First-principles data

With GGA-PBEsol, we obtain for MoW3 [Fm-3m] (+2% biaxial strain in the (001) plane) an energy relative to the unstrained cell of 19.87 meV/atom and a mean in-plane stress, positive in tension of 10.81 GPa.
With CHGNet 0.3.0 (machine-learned potential), we obtain for MnCoNi2 [Pmmm] (-4.5% uniaxial strain along [001], other dimensions held) an energy relative to the unstrained cell of 21.23 meV/atom and a uniaxial stress, positive in tension of -15.34 GPa.
Calculations on ScAlIn2O6 [R3] (-4.5% uniaxial strain along [0001], other dimensions held) with GGA-PBEsol yield an energy relative to the unstrained cell of 18.92 meV/atom and a uniaxial stress, positive in tension of -11.70 GPa.
With GGA-PBE, we obtain for B3Al2Sb5 [I-4m2] (+1% biaxial strain in the (001) plane, other dimensions held) an energy relative to the unstrained cell of 2.238 meV/atom and a mean in-plane stress, positive in tension of 1.553 GPa.